DFT results

According to r²SCAN+D4, C8H6O4S2 (P-1) has an E_f of -0.41 eV/atom. According to r2SCAN, La8PbC (P-31m) has a volumetric mass density of 6.63 g/cm3, a cohesive energy per atom of 4.34 eV/atom and a D(E_F) of 1.37 per eV per atom.